Simulation summary

Formula & Symmetry & Case & Functional & Calculated electronic band gap [eV] & experiment \\
\hline
RhLaSi$_{3}$ & I4mm & +1.2% shear strain between [100] and [001] & PBEsol & 0.00 & unstrained RhLaSi3 (tI10 (BaNiSn3 type), I4mm): band gap 0 eV (a metal, no gap) \\
cubic BaCl$_{2}$ & - & +0.5% uniaxial strain along [001] & GW (G₀W₀@PBE) & 7.78 & - \\